Computed values

formula  system  functional  remark  result
Si dangling bond (backed by three N) near the interface of SiO2 on Si3N4  6.8 Å into the amorphous Si3N4 from interface 1, Fermi level at the VBM of amorphous Si3N4, against H2 molecules  HSE06  one site in one model; a nearby site is lower; a lower state of another sort isn't counted; not checked against measurements  formation energy relative to the H-passivated site (q = 0) 1.52 eV
Si dangling bond back-bonded to three O atoms near the Si(001)/SiO2 interface, model 4  depth 3.3 Å in a-SiO2 from interface 1, Fermi level at the Si valence-band maximum, referenced to H2 molecules  r²SCAN  one site in one model; its depth differs with its charge; not checked against measurements  formation energy relative to the H-passivated site (q = +1) 1.44 eV
Si DB backed by three O atoms near the Si0.5Ge0.5(001)/SiO2 interface, Si0.5Ge0.5 strained to Si  3.2 Å into the amorphous SiO2 from interface 2, Fermi level at the VBM of Si0.5Ge0.5, against H2 molecules  HISS  one site in one model; not checked against measurements  formation energy relative to the H-passivated site (q = +1) 2.33 eV; formation energy relative to the H-passivated site (q = 0) 2.05 eV; formation energy relative to the H-passivated site (q = -1) 3.40 eV
an Al dangling bond (backed by three N) near the interface of Si3N4 on the polar faces of Al0.25Ga0.75N  0.7 Å into the Al0.25Ga0.75N from interface 1, the metal face, (0001), of Al0.25Ga0.75N against Si3N4, Fermi level at the VBM of Al0.25Ga0.75N, against H2 molecules  HISS  one site in one model; not checked against measurements  formation energy relative to the H-passivated site (q = +1) -2.22 eV; formation energy relative to the H-passivated site (q = 0) 1.47 eV; formation energy relative to the H-passivated site (q = -1) 6.16 eV
Si₂Ge≡Si• centre near the interface of SiO2 on Si0.75Ge0.25(110) pseudomorphically strained to Si  0.9 Å into the Si0.75Ge0.25 from interface 2, Fermi level at the VBM of Si0.75Ge0.25, against H2 molecules  HSE06  one site in one model; not checked against measurements  formation energy relative to the H-passivated site (q = +1) 1.08 eV; formation energy relative to the H-passivated site (q = 0) 1.05 eV; formation energy relative to the H-passivated site (q = -1) 1.94 eV
trivalent silicon defect bonded to three Si atoms near the interface of Hf0.5Zr0.5O2/SiO2 on Si(001)  0.7 Å into the Si from interface 4, the lower (001) face of Si against SiO2, Fermi level at the VBM of Si, against H2 molecules  HISS  one site in one model; not checked against measurements  formation energy relative to the H-passivated site (q = +1) 1.11 eV; formation energy relative to the H-passivated site (q = 0) 1.12 eV; formation energy relative to the H-passivated site (q = -1) 2.22 eV
an O dangling bond (backed by one Si) near the interface of amorphous SiO2 on monolayer MoS2  0.5 Å into the amorphous SiO2 from interface 1, Fermi level at the VBM of monolayer MoS2, against H2 molecules  HISS  one site in one model; includes a wider rearrangement of the stack; not converged with the cell's size; not checked against measurements  formation energy relative to the H-passivated site (q = +1) 1.83 eV; formation energy relative to the H-passivated site (q = 0) 3.15 eV
near-interface C dangling bond with three Si back-bonds at SiO2 on both polar faces of 4H-SiC, in model 4  0.9 Å into the 4H-SiC from interface 2, the C face, (000-1), of 4H-SiC against SiO2, Fermi level at the VBM of 4H-SiC, against H2 molecules  HSE06  one site in one model; not checked against measurements  formation energy relative to the H-passivated site (q = +1) 2.54 eV; formation energy relative to the H-passivated site (q = 0) 2.19 eV; formation energy relative to the H-passivated site (q = -1) 3.73 eV